At the hybrid DFT (HSE06) level, Ti on Hf's site in HfO2 (Pca21) (charge +2, spin 1, about C1 symmetry, nucleus: O with 1 Ti at 2.07 Å, 2 Hf at 2.14 to 2.31 Å and 1 O at 2.24 Å, 2.62 Å from the atom with the most spin) (remark: a lower, rearranged state exists; the electron may be partly the host's own) shows an isotropic hyperfine parameter a for ¹⁷O of -33.4 MHz, a ¹⁷O anisotropic HFCC A_aniso (A∥ = A_iso + 2A_aniso) of -38.7 MHz, an eQV_zz/h at the ¹⁷O nucleus of -6.81 MHz, an electric field gradient asymmetry parameter of 0.14, a spin density integrated over the atom's Voronoi cell of 0.527 electrons and a s contribution to the site's PAW-sphere spin magnetisation of 0.012 electrons.

According to r2SCAN on HSE06 geometries, the C_{O}-Mg_{Al} complex in corundum (Al2O3) (charge 0, spin 1/2, about C1 symmetry, nucleus: O with 3 Al at 1.82 to 2.06 Å and 1 Mg at 2.05 Å, 2.54 Å from the atom with the most spin) (remark: in a test radical the isotropic part was over 25% off the all-electron value) has an isotropic hyperfine parameter a for ¹⁷O of -31.6 MHz and a ¹⁷O anisotropic HFCC A_aniso (A∥ = A_iso + 2A_aniso) of -9.71 MHz.